- IrBaGe(100) slab in P4/nmm, tetragonal, 4.2 Å slab: r2SCAN+SOC (remark: doubtful: it includes the strain energy of another functional's geometry) surface energy 0.84 J/m²
- ordered HgS0.6Se0.4(100) slab in C2, monoclinic, 9.5 Å slab: WC (remark: doubtful: it includes the strain energy of another functional's geometry) surface energy 0.40 J/m²
- In6Ag3Sr2(10-10) slab in P-62m, hexagonal, 14.6 Å slab: PET-MAD-S 1.6 (machine-learned potential) surface energy 0.74 J/m²
- AlB2-type YB2(10-11) slab in P6/mmm, hexagonal, 15.9 Å slab: PET-MAD-S 1.6 (machine-learned potential) surface energy 2.03 J/m²
- CuNiCoTi(110) slab in P4mm, tetragonal, 4.2 Å slab: r2SCAN meta-GGA (remark: doubtful: it includes the strain energy of another functional's geometry) surface energy 1.98 J/m²
- Co7Ga3 in C2/m, (100) surface, 11.3 Å film: optPBE-vdW (remark: doubtful: it includes the strain energy of another functional's geometry) surface energy 1.83 J/m²
- MoUC2(010) slab in Pnma, orthorhombic, 7.9 Å slab: HSE06 hybrid DFT (remark: doubtful: it includes the strain energy of another functional's geometry) surface energy 3.10 J/m²
- HgZn3Se4 in P3m1, (11-20) surface, 4.1 Å film: optB88-vdW (remark: doubtful: it includes the strain energy of another functional's geometry) surface energy 0.38 J/m²